DFT results

compound & space group & system & theory & remark & distance from the Cd atom to its nearest neighbour, O (charge +2) [Å] & displacement of the Cd atom from the lattice site (charge +2) [Å] & distance from the Cd atom to its nearest neighbour, O (charge -2) [Å] & displacement of the Cd atom from the lattice site (charge -2) [Å] \\
\hline
lead zirconate titanate 50/50 & #160 & point defect Cd$_{\mathrm{Zr}}$ & HSE06 hybrid DFT & this charge state isn't settled & 2.11 & 0.17 & 2.14 & 0.12 \\